Simulation summary

1. InGa₃Se₃S (space group P3m1), +1.6% biaxial strain parallel to (0001), zero out-of-plane strain: PBE+D3(BJ) calculated bandgap 0.50 eV
2. Zn₃S₂Te (space group I4̄m2), (001)-plane biaxial strain: -1.5%: PW91 calculated bandgap 0.94 eV